First-principles data

## Pt2NiAl (Cmmm, #65)
DFT (r2SCAN) results
minimum platinum–aluminum bond distance d_min: 2.63 angstrom
minimum platinum–nickel bond distance d_min: 2.63 angstrom

## BaY4S6 (Cmcm, #63)
DFT (r2SCAN) results
Vzz(Ba): 7.87 ×10²¹ V/m²
electric field gradient asymmetry η at the barium nucleus: 0.22
magnitude of the Ba quadrupole coupling constant: 44.9 MHz
frequency of the uppermost Ba NQR line: 22.6 MHz

## Ca2Sc2Bi2S (I4/mmm, #139)
r²SCAN+rVV10 results
S 3p electron count per atom (filled states): 4.8
barycentre of the filled part of the S 3p band referenced to the Fermi energy: -5.94 eV

## Ba7As4O (C2/m)
r²SCAN+rVV10 results
ΔE_hull: 72 meV/atom
atomisation energy per atom: 4.10 eV/atom
density: 4.90 g/cc

## MgZrRh2 (P4/mmm, #123)
DFT (r2SCAN) results
ρλ along the worst axis: 32.0 ×10⁻¹⁶ Ω m²

## Sr3Rh2Sb3 (Cmcm, #63)
r²SCAN+rVV10 results
abs. cross section per particle volume (small sphere in water, 400–700 nm): 22 μm²/μm³
abs. cross section per particle volume (small sphere in water, 700–1350 nm): 8.9 μm²/μm³

## Ag3AuIn2 (Cmmm, #65)
DFT (r2SCAN) results
electronic density of states N(EF) with SO coupling: 0.30 per eV per atom

## Sr6ON2F3 (C2/m, #12)
DFT (r2SCAN) results
Vzz(O): -0.96 ×10²¹ V/m²
electric field gradient asymmetry η at the oxygen nucleus: 0.84
magnitude of the O quadrupole coupling constant: 0.596 MHz
frequency of the uppermost O NQR line: 0.162 MHz
Vzz(N): 0.69 ×10²¹ V/m²
electric field gradient asymmetry η at the nitrogen nucleus: 0.74

## Pa(SeO3)2F (C2/c, #15)
r²SCAN shifted to the HSE06 gap results
589 nm refractive index for polarization 9° off the c-axis: 1.89
refractive index at 589 nm for light polarized along b: 1.91
refractive index (589 nm, nearly ⊥ bc plane): 2.00

## Rb3SrZn2F9 (P-3m1)
DFT (r2SCAN) results
Bader partial charge averaged over Rb sites: 0.90 e
Bader partial charge averaged over Sr sites: 1.69 e
Bader partial charge averaged over Zn sites: 1.51 e
Bader partial charge averaged over F sites: -0.82 e

## Cu2CoMn3(PO4)6 (P1, #1)
r²SCAN+U results
ΔHf: -2.03 eV/atom

## NiPdAu2 (P4/mmm)
DFT (r2SCAN) results
perceptual lightness L*: 83
a* coordinate in CIELAB color space: 1
CIELAB b*: 6
chroma (C*ab): 6